Calculated properties

CoPS (space group P21/c), (010) surface, 13.4 Å film / vdW-DF3-opt1 / E_vac − E_CBM 5.10 eV
YC3O6H3 (space group R3m), neutral C vacancy, supercell size: 26 atoms / HISS / computed largest energy gap near the Fermi level 4.141 eV / computed E_LUMO − E_HOMO 4.141 eV / cell spin magnetic moment 2 Bohr magnetons / maximum local spin moment 1.286 Bohr magnetons
La2Rh2In3(100) surface (space group C2/m), 9.4 Å thin film / HSE06 (remark: doubtful: it includes the strain energy of another functional's geometry) / surface energy per unit area 0.93 J/m²
ZrPd2In, (110) surface slab, about 7 Å thick, with lead in place of the outermost indium / PBEsol / average nearest-neighbor distance 2.756 Å / vertical height h between the lowest and highest atoms 5.265 Å / first-neighbor distance from a substitutional site to the film's host atoms 2.961 Å
RhCo2Ni (space group P4mm), neutral Rh on the Co site (next to 8 Co and 4 Ni), 32-site supercell, all Δμ = 0 relative to the elemental phases / SevenNet-0 (machine-learned potential) / E_form 0.27 eV
HfTiGe4(010) surface (space group Amm2), 3.7 Å thin film / AM05 (remark: doubtful: it includes the strain energy of another functional's geometry) / surface energy per unit area 1.71 J/m²
Hg3Zn2Se5 (space group Cm), neutral Zn vacancy (site 1 of 2), 30-atom cell / LDA / computed E_LUMO − E_HOMO 0.000 eV
BaCaAu2(110) surface (space group Fm-3m), 10.7 Å thin film / LDA / surface energy per unit area 0.70 J/m²
Cd3Zn2SeTe4 (space group I-4m2) / PBEsol / θD from the mean sound velocity 184.4 K
chalcopyrite copper aluminum disulfide (space group I-42d), Cu-site P, site fraction 1/8 / LDA (remark: doubtful: it includes the strain energy of another functional's geometry) / substitution energy E_sub 3.23 eV
MoCr4Pt (space group F-43m), Cr-site W, site fraction 1/16 / BEEF-vdW / density of states within about 0.4 eV of the Fermi energy 0.988 states/eV per atom
Sr2SbAsO6 (space group C2/m) / r2SCAN / formation energy from the elements -2.19 eV per atom
MgSn4ZnO6, neutral Sn vacancy (site 1 of 4) in a sheet, supercell size: 36 atoms / LDA (remark: doubtful) / IP 4.75 eV
HgZn2Te3 (space group Pm), neutral Zn vacancy (site 3 of 4), 24-atom cell / r2SCAN / computed largest energy gap near the Fermi level 0.932 eV / computed E_LUMO − E_HOMO 0.000 eV
Cd6Se5Te (space group P31m) / PBEsol / C13 36.34 GPa / C33 81.73 GPa / C44 12.74 GPa / isotropic Poisson ratio (VRH) 0.366 / longitudinal acoustic velocity (polycrystalline average) 3.510 km s⁻¹ / vt (polycrystal) 1.613 km s⁻¹
Sc3NiZn2(110) surface (space group P4/mmm), 9.1 Å thin film / HSE06 (remark: doubtful: it includes the strain energy of another functional's geometry) / surface energy per unit area 1.40 J/m²